We ran PBEsol on Si: silicon with 2 Sb added and 1 Si removed, in charge state +1, structure 150f7c and found that its energy relative to the starting structure is 0.93 eV.

When HfO2: monoclinic HfO2 with 1 Si and 2 H added, and 1 Hf and 1 O removed, in charge state −2, structure 0ffe1c is calculated with PBEsol, the energy relative to the starting structure is -2.03 eV.